DFT results

Calculations on a Hg-for-Si substitution in α-quartz silica (P3_221, trigonal) (charge -2, atom: Si with 4 O at 1.56 to 1.65 Å, 3.4 Å from the defect) with r2SCAN yield a Bader charge of Si (ground state) of 3.20 e and a change in the Bader charge of Si (from the perfect crystal) of -0.03 e.